With PBEsol, we obtain for a neutral Ti vacancy defect (VTi) in GePtTi (R3m) (under -0.5% of biaxial strain in the (111) plane, 24-atom cell) a mean outward NN displacement Δr around the defect of -0.001 Å and a maximum displacement of a host atom from its unrelaxed position of 0.041 Å. With PBEsol, we obtain for a neutral Ge-on-Pt antisite (next to 2 Ge and 4 Si) in Pt2GeSi (Pmma) (32-atom cell) a mean outward NN displacement Δr around the defect of 0.054 Å and a maximum displacement of a host atom from its unrelaxed position of 0.108 Å. Calculations on a neutral Al-on-In antisite in Cu2InAlO4 (R-3m) (32-atom cell) with PBEsol yield a mean outward NN displacement Δr around the defect of -0.193 Å and a maximum displacement of a host atom from its unrelaxed position of 0.194 Å. With PBEsol, we obtain for a neutral B vacancy defect (VB) (site 8 of 8) in ordered W0.75Mo0.25B2 (P3m1) (48-atom cell) a mean outward NN displacement Δr around the defect of -0.060 Å and a maximum displacement of a host atom from its unrelaxed position of 0.060 Å. Calculations on a neutral Ti-on-Hf antisite (TiHf) (site 2 of 3) in Hf3N4O6Ti3 (Cm) (48-atom cell) with PBEsol yield a mean outward NN displacement Δr around the defect of -0.070 Å and a maximum displacement of a host atom from its unrelaxed position of 0.083 Å. With PBE, we obtain for a neutral Al vacancy in SrAl2Si2 (P-3m1) (30-atom cell) a mean outward NN displacement Δr around the defect of -0.063 Å and a maximum displacement of a host atom from its unrelaxed position of 0.084 Å. With r2SCAN+D3(BJ), we obtain for a neutral Se-on-S antisite (SeS) in HfSSe (P21/m) (24-atom cell) a mean outward NN displacement Δr around the defect of 0.021 Å and a maximum displacement of a host atom from its unrelaxed position of 0.024 Å. Calculations on a neutral Pd vacancy defect (VPd) in Au3Pd (I4/mmm) (32-atom cell) with PBEsol yield a mean outward NN displacement Δr around the defect of -0.033 Å and a maximum displacement of a host atom from its unrelaxed position of 0.035 Å.